{"compound": "amorphous In-Ga-Zn oxide (In:Ga:Zn = 1:4:1)", "system": "In atom (neighbours O at 2.02, 2.11, 2.13, 2.15 and 2.29 Å; nearest metal Ga at 2.91 Å; 5.43 Å from the defect) at an O vacancy holding one H (charge 0; as H on metal; the missing O was bonded to 1 In and 2 Ga; nearest metals Ga at 1.7 Å, Ga at 1.9 Å, In at 2.4 Å, Ga at 3.4 Å and Zn at 3.5 Å)", "method": "LAK on r²SCAN geometries", "remark": "a learned potential made the glass; it may ionize in a larger cell; this form is never the stable one in HSE06", "net s spin on the atom (in its PAW sphere) [electrons]": 0.006, "net p spin on the atom (in its PAW sphere) [electrons]": 0.001, "net d spin on the atom (in its PAW sphere) [electrons]": 0.001}
{"compound": "a-Ga-Zn-O (cation ratio Ga:Zn = 1:5)", "system": "Zn atom (neighbours O at 1.94, 1.95 and 2.00 Å; nearest metal Zn at 2.51 Å; 2.19 Å from the defect) at an O vacancy holding one H (charge 0; as H on metal; the missing O was bonded to 5 Zn; nearest metals Zn at 2.0 Å, Zn at 2.2 Å, Zn at 2.2 Å, Zn at 2.4 Å and Zn at 2.5 Å)", "method": "LAK on r²SCAN geometries", "remark": "a learned potential made the glass; it may ionize in a larger cell; this form is never the stable one in HSE06", "net s spin on the atom (in its PAW sphere) [electrons]": 0.051, "net p spin on the atom (in its PAW sphere) [electrons]": 0.046, "net d spin on the atom (in its PAW sphere) [electrons]": 0.015}